Formula & Space group & System & Method & Cell volume per atom [Å^3/atom] \\
\hline
antiperovskite Cr3GaN & - & +2% biaxial strain parallel to (001) & PET-OMat-S (machine-learned potential) & 11.5 \\
CoNi3Ge2Si2 & Pm, No. 6 & +3% uniaxial deformation along [010] & PET-OMat-S (machine-learned potential) & 12.8 \\
ordered Cd0.5Zn0.5S & P3m1, No. 156 & 25% unlike-species pairs, P3m1 ordering & DFT-LDA & 21.6 \\
AuFeTe2 & P-6m2 & at 2 GPa & DFT-LDA & 25.4 \\